DFT results

- ordered AlP$_{0.5}$As$_{0.5}$ (P3m1, #156), ε = +1.5% along [11-20], all other strain components zero: r2SCAN static dielectric constant 10.0
- A15 triniobium germanide (Pm-3n, #223): PBE (remark: doubtful: it includes the strain energy of another functional's geometry) formation energy -0.27 eV per atom
- ordered CdS$_{0.5}$Te$_{0.5}$ (R3m, #160), ε = +3% along [1-100], all other strain components zero: PBEsol mean distance to the nearest neighbour 2.640 Å, shortest distance from Cd to its first shell of neighbours 2.533 Å, longest distance from Cd to its first shell of neighbours 2.830 Å
- Co$_6$Cu (P-3m1, #164): PET-OMat-S (machine-learned potential) formation energy 0.04 eV per atom
- WSe$_2$ (tungsten(IV) selenide) (P6$_3$/mmc, #194), in the unit cell of WS$_2$: rev-vdW-DF2 mean distance to the nearest neighbour 2.512 Å, mean distance from the Se site to its 3 nearest neighbours 2.512 Å
- TiSiC$_2$ (P6$_3$mc, #186), ε_[0001] = +3%, uniaxial: LAK theoretical band gap 1.52 eV
- TaMo$_3$S$_5$Te$_3$ (Pm, #6), ε_[100] = +1.6%, uniaxial: r2SCAN+D3(BJ) volume 21.1 Å³ per atom
- Ta$_3$W$_2$Cr$_3$N$_4$ (P4mm, #99), biaxial ε$_∥$ = +1.2%, (001) plane: PET-OMAD-S (machine-learned potential) volume 11.3 Å³ per atom
- NaAu$_2$N (P4/mmm, #123): PBEsol lowest optical phonon at the zone centre (negative if imaginary) -140.9 cm⁻¹
- Cu6SbAsS8 (Pm): PBE shortest distance from Cu to its first shell of neighbours 2.286 Å, longest distance from Cu to its first shell of neighbours 2.334 Å
- GeSiO4 (Cmmm), -2% biaxial strain in the (100) plane: rigid-ion Morse (force field) volume 8.7 Å³ per atom
- ZrN (zirconium(III) nitride) (P6$_3$/mmc, #194): PBEsol lowest optical phonon at the zone centre (negative if imaginary) 183.9 cm⁻¹
- ordered Hf$_{0.2}$Ti$_{0.8}$N (R-3m, #166): LDA density of states within about 0.2 eV of the Fermi level 0.414 states/eV per atom
- VNbO$_4$ (Pc, #7), biaxial ε$_∥$ = +0.8%, (001) plane: r2SCAN net magnetic moment 0.33 μB per atom
- RuV$_2$WO$_{10}$ (Pmn2$_1$, #31), biaxial ε$_∥$ = +1%, (001) plane: r2SCAN volume 15.6 Å³ per atom
- Sb$_2$PAs (R3m, #160): PBE (remark: doubtful) mean Fermi velocity 3.527 10⁵ m/s
- Ba2 Mo1 O8 Ru1 Sr2 (Amm2, orthorhombic), under biaxial strain of +2% in the (001) plane: PBE theoretical band gap 0.30 eV
- LuScSi$_2$O$_7$ (C2, #5), +3% biaxial strain in (001), no Poisson relaxation: PBEsol theoretical smallest direct gap 4.473 eV
- ZrMoGeSi$_3$ (Amm2, #38), ε = -2.25% along [100], all other strain components zero: PBE theoretical band gap 0.00 eV
- Li4NbO4 (I4/m): PBEsol lattice constant a 7.613 Å, lattice constant c 3.264 Å, density 3.242 g/cm³, mean distance to the nearest neighbour 1.921 Å
- SnGe$_3$SSe$_3$ (Pm, #6), ε_[001] = +3%, uniaxial: LDA hole mass (harmonic mean over directions) 0.285 m_e, energy relative to the unstrained cell 3.793 meV/atom, uniaxial stress, positive in tension 1.767 GPa
- Sn$_2$GeSiO$_8$ (Cmm2, #35): MACE-MPA-0 (machine-learned potential) volume 10.6 Å³ per atom
- hessite (disilver telluride): PET-OMAD-S (machine-learned potential) shear modulus (Hill average) 16.14 GPa, Young's modulus (Hill average) 44.79 GPa, Poisson's ratio (Hill average) 0.387, longitudinal speed of sound in a polycrystal 3.179 km/s, transverse speed of sound in a polycrystal 1.364 km/s, elastic Debye temperature 164.0 K [measured: Debye temperature = 150 K (α, monoclinic, 80 K)]
- VSSe (P-6m2, #187), in the unit cell of MoSSe: PBE+D3(BJ) density of states within about 0.2 eV of the Fermi level 0.496 states/eV per atom, spin polarisation near the Fermi level -17.66 %, largest spin moment on one atom 0.773 μB
- RuFe (R-3m, #166): r2SCAN (remark: not the ground state) density of states within about 0.2 eV of the Fermi level 1.236 states/eV per atom, mean Fermi velocity 3.668 10⁵ m/s, spin polarisation near the Fermi level -8.46 %, largest spin moment on one atom 2.856 μB
- Mn3Se2 (P4mm): PBE (remark: doubtful) volume 17.6 Å³ per atom
- ordered KCl$_{0.5}$Br$_{0.5}$ (P4/mmm, #123): SCAN hole mass (harmonic mean over directions) 1.441 m_e
- K$_6$CdCl$_8$ (Fm-3m, #225): PET-MAD-S 1.6 (machine-learned potential) formation energy -2.10 eV per atom
- ordered Sc$_{0.75}$In$_{0.25}$N (C2/m, #12), biaxial ε$_∥$ = -1%, (001) plane: PBE mean electron effective mass 0.46 electron masses
- tetragonal tungsten silicide (I4/mmm, #139), biaxial ε$_∥$ = -1.5%, (001) plane: PBEsol density of states within about 0.2 eV of the Fermi level 0.092 states/eV per atom, energy relative to the unstrained cell 10.18 meV/atom, mean in-plane stress, positive in tension -8.373 GPa
- CaMn$_2$F$_8$ (I422, #97): PBE+U theoretical gap between filled and empty bands at the mesh's k-points, which can be wider than the band gap (0 if under 0.1 eV) 3.30 eV
- InGaC$_3$N$_6$ (R3c, #161): PBEsol volume 12.7 Å³ per atom